Simulation summary

a-InGaZnO4 at a low density of 4.75 g/cm³, O atom (bonded to 3 In; 3.28 Å from the defect) at an O vacancy holding one H (charge +1; as H on metal; the missing O was bonded to 3 In; nearest metals In at 2.2 Å, In at 2.2 Å, In at 3.0 Å, Zn at 3.2 Å and In at 3.7 Å) / HSE06 on r²SCAN geometries (remark: such values missed their lab check; a learned potential made the glass; the sign means little, as η is near 1) / C_Q(¹⁷O): -4.22 MHz